Compound	Symmetry	Case	Functional	Remark	Result
α-quartz GeO2	P3121	vanadium (V, which isn't a vacancy) on Ge's site	r²SCAN	-	unpaired electrons (charge +1) 0.0; unpaired electrons (charge 0) 1; unpaired electrons (charge -1) 2; local moment on the V atom (charge 0, in its PAW sphere) 0.93 μB; local moment on the V atom (charge -1, in its PAW sphere) 1.77 μB
magnesium zinc selenide (MgZn₃Se₄)	#215	P on the Zn site, ordered alloy	r²SCAN	-	unpaired electrons (charge +3) 0.0; unpaired electrons (charge +2) 1; unpaired electrons (charge +1) 0.0; unpaired electrons (charge 0) 1; unpaired electrons (charge -1) 0.0; local moment on the P atom (charge +2, in its PAW sphere) 0.12 μB
silicon carbodiimide nitride	#41	Sn on the C site	r²SCAN	-	unpaired electrons (charge +2) 0.0; unpaired electrons (charge +1) 1; unpaired electrons (charge 0) 0.0; unpaired electrons (charge -1) 1; unpaired electrons (charge -2) 0.0; local moment on the Sn atom (charge -1, in its PAW sphere) 0.23 μB
zinc blende GeSi	#216	Ca on the Ge site	r²SCAN	-	unpaired electrons (charge +1) 1; local moment on the Ca atom (charge +1, in its PAW sphere) 0.06 μB
rhombohedral lithium niobate	#161	Ag on the Li site	r²SCAN	the spin is unsure	unpaired electrons (charge +4) 0.0; unpaired electrons (charge +3) 1; unpaired electrons (charge +1) 1; unpaired electrons (charge 0) 0.0; local moment on the Ag atom (charge +3, in its PAW sphere) 0.30 μB; local moment on the Ag atom (charge +1, in its PAW sphere) 0.45 μB
gallium aluminum antimonide (GaAlSb₂)	#115	Ta on the Al site, ordered alloy	r2SCAN+rVV10	the spin is unsure	unpaired electrons (charge +1) 1; unpaired electrons (charge 0) 2; local moment on the Ta atom (charge +1, in its PAW sphere) 0.66 μB; local moment on the Ta atom (charge 0, in its PAW sphere) 1.19 μB
indium aluminum phosphide (InAl₃P₄)	#215	Zn on the Al site, ordered alloy	r²SCAN	the spin is unsure	unpaired electrons (charge +1) 2; unpaired electrons (charge 0) 1; unpaired electrons (charge -1) 0.0; local moment on the Zn atom (charge +1, in its PAW sphere) 0.07 μB; local moment on the Zn atom (charge 0, in its PAW sphere) 0.04 μB
Ge₄SeS₃	#2	B in an interstitial position, ordered alloy	r2SCAN+rVV10	the spin is unsure; a lower state may be missing	unpaired electrons (charge +3) 0.0; unpaired electrons (charge +2) 1; unpaired electrons (charge +1) 0.0; unpaired electrons (charge -1) 0.0; unpaired electrons (charge -2) 1; unpaired electrons (charge -3) 0.0
rhombohedral Bi2Se3	R-3m	Ag on Bi's site	r2SCAN+rVV10	the spin is unsure	unpaired electrons (charge -1) 1; unpaired electrons (charge -2) 0.0; local moment on the Ag atom (charge -1, in its PAW sphere) 0.17 μB
cubic lanthana	#206	Ar in an interstitial position	r²SCAN	the spin is unsure; a lower state may be missing; the guest may have taken a host atom's site	unpaired electrons (charge +2) 2; local moment on the Ar atom (charge +2, in its PAW sphere) 0.01 μB
HfZrO4	P21	Na on Zr's site, an ordered alloy	r²SCAN	-	unpaired electrons (charge +1) 0.0
rutile MgF2	P42/mnm	interstitial Au	r²SCAN	the spin is unsure; a lower state may be missing	unpaired electrons (charge +1) 0.0; unpaired electrons (charge -1) 0.0
4H-silicon carbide	#186	B on the Si site, Wyckoff 2b site, 4-fold coordinated by C, mean neighbour distance 1.89 Å	r²SCAN	-	unpaired electrons (charge 0) 1; unpaired electrons (charge -1) 0.0
rhombohedral perovskite LAO	-	Li on the La site	r²SCAN	-	unpaired electrons (charge 0) 0.0; unpaired electrons (charge -1) 1; unpaired electrons (charge -2) 0.0
cubic aluminum phosphide	-	Bi on the Al site	r²SCAN	-	unpaired electrons (charge +2) 0.0; unpaired electrons (charge +1) 1; unpaired electrons (charge 0) 0.0; local moment on the Bi atom (charge +1, in its PAW sphere) 0.01 μB
ceria (cerium dioxide)	#225	Cu on the Ce site	r²SCAN	the spin is unsure; a lower state may be missing	unpaired electrons (charge -2) 1; unpaired electrons (charge -3) 0.0